Computed values

According to r2SCAN-L, Lu2SiSe (R-3m) has a heat of formation of -1.32 eV atom⁻¹.